Calculated properties

compound & symmetry & theory & computed smallest valence-to-conduction band gap at the same k-point [eV] \\
\hline
tetragonal ordered InP₀.₅As₀.₂₅Sb₀.₂₅ & P-42m, no. 111 & HSE06 hybrid DFT & 0.157 \\